DFT results

We ran DFT (r2SCAN) on chalcopyrite silver aluminum telluride and found that its electronic permittivity by r2SCAN is 7.53.

When Y₂TiSnO₇ (space group Imma) is calculated with r²SCANh, the volume is 12.1 Å³ per atom.

We ran DFT (r2SCAN) on Al₃SiCN₃ (space group P3m1) and found that its energy of formation is -1.28 eV per atom.

We ran hybrid DFT (HSE06) on molybdenum(III) oxide (Mo₂O₃) (space group R3̄c) and found that its energy of formation is -1.70 eV per atom.

We ran DFT (r2SCAN) on the (101) surface of RbAuSn3 (space group I4mm) and found that its surface energy is 0.44 J/m².

When ScNbNi₂Sn₂ (space group I4̄2d) is calculated with r²SCAN+rVV10, the shear modulus is 80 GPa and the Young's modulus is 201 GPa.

When spinel ZnGa2O4 (space group Fd-3m) is calculated with G0W0@r²SCAN, the calculated band gap by G0W0 is 5.00 eV.

When ScAsO₃ (space group R3c) is calculated with DFT (r2SCAN), the energy of formation is -2.31 eV per atom.

When strontium pyrotantalate (Sr₂Ta₂O₇) (space group Cmcm) is calculated with DFT (r2SCAN), the depth of the self-trapped electron's level is 0.94 eV, the electron self-trapping energy is 0.13 eV and the depth of the level of an electron self-trapped on Ta is 0.94 eV.

When the (110) surface of CsCl-type ruthenium monosilicide is calculated with r²SCAN+rVV10, the work function is 5.05 eV.

We ran DFT-PBEsol on Sc2RuIn (space group P4/mmm) and found that its energy of formation is -0.59 eV per atom.

When HfTa3Si2 (space group Fmm2) (face: (1 1 0)) is calculated with DFT (r2SCAN), the mean surface energy of the equilibrium shape is 2.61 J/m², the flatness of the equilibrium shape is 1.06, the elongation of the equilibrium shape is 1.04, the sphericity of the equilibrium shape is 0.96, the formation energy of a 5 nm particle is -0.308 eV per atom and the share of the equilibrium shape on {110} is 10 %.

When V2Mo13 (space group P-1) is calculated with DFT (r2SCAN), the volume is 15.3 Å³ per atom.

We ran DFT (r2SCAN) on the (101̄1) surface of BaCuGa (space group P6̄m2) (remark: on the Ga side of (10−11), N next to Ba, H to Ba, Cu and Ga) and found that its energy of NH3's fragments side by side in r2SCAN is -1.33 eV.

We ran DFT (r2SCAN) on the (210) surface of La₃HgN (space group Pm3̄m) and found that its surface energy is 0.92 J/m².

We ran DFT (r2SCAN) on SrPbGeO₄ (space group P2₁2₁2₁) and found that its density is 6.54 g/cm³, its energy above competing phases is -17 meV/atom and its cohesive energy is 5.01 eV/atom.